Compound	Space group	Case	Method	Remark	Result
gas-phase dissociation Y(OMe)3 → Y(OMe)2 + OCH3	-	-	ωB97M-V//ωB97X-D3(BJ)	not checked against measurements	BDE at 0 K 4.75 eV
gas-phase reaction Hf(N(CH3)2)4 → Hf(CH3NCH2)(N(CH3)2)2 + HN(CH3)2	-	-	transition-state theory on r2SCAN-D4//PBE0-D3(BJ) with Lindemann falloff	the same calculation in ωB97M-V missed its lab check on main-group rates; the saddle lies below the separated products	log10 of the upper-bound first-order rate constant (s⁻¹) at 300 °C under 100 Pa of N2 -4.0
splitting of chemisorbed Si2H6 into adsorbed SiH3SiH2 and a hydrogen adatom on Si-terminated C54-type TiSi2(111)	-	-	harmonic transition-state theory on RPBE//rev-vdW-DF2	-	log10 of the reverse rate constant in s⁻¹ at 300 °C, per site at unit coverages 9.8; log10 of the reaction probability per gas-surface collision at 300 °C -5.7
rutile cell of 8 TiO2 formula units in which 2 In and 2 Sb occupy Ti sites	-	lowest arrangement found, stress-free, space group Cm, the ideal rutile cell's axes a ≤ b	DFT-PBEsol	not checked against measurements; functionals disagree on whether it's polar; the cell is polar, so this may be a frozen ferroelectric's response; undoped rutile TiO2 comes out much too soft; includes local shifts around the defects	ionic polarisation (point-charge model, formal valences) 8.7 μC/cm²
180° domain wall on the (010) plane of Pca2_1 Hf0.750Ti0.250O2	-	with the tetragonal pattern kept and the polar layers in register, one random arrangement of 216 sites	r2SCAN+rVV10	-	⟨d(Hf)⟩ in the domain interior 2.087 Å; ⟨d(Ti)⟩ in the domain interior 1.988 Å; Hf mean bond length (domain wall) 2.125 Å; Ti mean bond length (domain wall) 2.009 Å
Mo	Im-3m, cubic	solute Si on the (110) surface, unreconstructed, with the step along [1-11], on the vicinal (5 4 -1) surface with terraces 11.5 Å wide, one Si per 8.1 Å of step, with Si as an adatom on the terrace	DFT-PBEsol	-	perpendicular distance d_⊥ above the bulk-terminated terrace 1.70 Å; shortest silicon-molybdenum distance 2.42 Å
6-cation-layer brookite TiO2(001) slab in vacuum	-	indexed on a 9.2 × 5.4 × 5.1 Å cell, with 5 H2O taken up on each face per 50 Å² cell	one-shot HSE06 on r2SCAN+rVV10 orbitals and geometries	this method missed its lab check; some molecules are loosely bound and turn easily; sensitive to the arrangement of H; the k-mesh can miss a band edge	ionization energy from the bulk VBM at the surface with the higher vacuum level 7.41 eV; bulk-referenced IP of the surface with the lower vacuum energy 6.67 eV
Ti on Hf's site in free-standing monolayer 1T-HfS2	-	-	DFT-HSE06	such sites, shapes and spins missed their lab check	total magnetic moment (spin only) in charge state +2 0.0 Bohr magnetons; shortest Ti–S bond length, charge state +2 2.25 Å; Q_B(Ti) at q = +2 1.88 e; total magnetic moment (spin only) in charge state 0 0.0 Bohr magnetons; shortest Ti–S bond length, charge state 0 2.45 Å; Q_B(Ti) at q = 0 1.96 e
gallium nitride GaN	-	N self-interstitial, charge +2, spin 1/2, about C1 symmetry, nucleus: Ga with 4 N at 1.92 to 1.95 Å, 5.38 Å from the atom with the most spin	DD-PBE0 on HSE06 geometries	the isotropic part lacks core polarization	⁶⁹Ga isotropic hyperfine coupling 9.52 MHz; anisotropic part (A∥ − a_iso)/2 of the ⁶⁹Ga hyperfine interaction 1.31 MHz
a-Si3N4 with an areal density of 4.3 per nm² for NH2 and 4.3 per nm² for NH	-	dichlorobis(cyclopentadienyl)hafnium adsorbed, 1.16 nm² cell	r2SCAN+rVV10	not checked against measurements; one patch of a glass that a learned potential made; the reference surface relaxed to a lower form; the slab has a lower form	adsorption energy of the intact molecule, negative when bound -0.97 eV
the gas-phase reaction [La(SiH3)3]2 → 2 La(SiH3)3	-	-	a collision-limit estimate on PBE0-D3(BJ)	not checked against measurements; a species has a lower, rearranged form	log10 of the upper-bound first-order rate constant (s⁻¹) in the high-pressure limit at 200 °C -17.4; log10 of the upper-bound first-order rate constant (s⁻¹) in the high-pressure limit at 300 °C -10.2; log10 of the upper-bound first-order rate constant (s⁻¹) in the high-pressure limit at 400 °C -5.1
sphalerite-type Al0.75Sc0.25N with Ga occupying 50% of the cation sublattice	-	stress-free, one quasi-random Ga24Sc12Al12N48 cell	r2SCAN+rVV10	-	cell length a 4.552 Å
initially bare Ru(0001), after adsorbing 4.0 F per nm²	-	0.76 nm² cell	r2SCAN+rVV10	-	mean Bader charge on adsorbed F coordinated to 3 Ru at the fcc site -0.67 e; avg. F-Ru bond length (fcc hollow, added F bonded to 3 Ru) 2.245 Å
monoclinic HfO2	P21/c	interstitial O, charge +1, spin 1/2, about C1 symmetry, nucleus: Hf with 8 O at 2.08 to 2.28 Å, 2.17 Å from the atom with the most spin	PBEsol on HSE06 geometries	-	local spin population from Voronoi analysis -0.009 electrons
bismuth rhenium oxide BiRe2O6	C2/c, monoclinic	r2SCAN structure, axes b < c < a	HSE06 + Boltzmann transport with a constant mean free path	the same calculation in r2SCAN missed its lab check; so anisotropic that a polycrystal's value can lie far from the mean	ordinary R_H at 295 K (low-field limit, directional average, negative if electron-like) -9.26 ×10⁻¹⁰ m³/C
Rh–ring bond cleavage in Rh(cyclo[CCHCHCHCH])(CH2CHCHCH2)* on Rh(111) to give adsorbed Rh(CH2CHCHCH2) and adsorbed cyclo[CCHCHCHCH]	-	-	optB88-vdW//rev-vdW-DF2	the same calculation in rev-vdW-DF2 missed its lab check; the top lies below the separated reactants or products	activation energy from the adsorbed reactant 0.89 eV